Formula	Case	Functional	Remark	NQCC C_Q for ¹⁷O [MHz]
amorphous InGaZnO4	O atom (bonded to 1 Ga and 2 Zn at 1.86 to 2.00 Å), defect-free, quenched sample 1	HSE06 on r2SCAN geometries	such values missed their lab check; a learned potential made the glass	4.20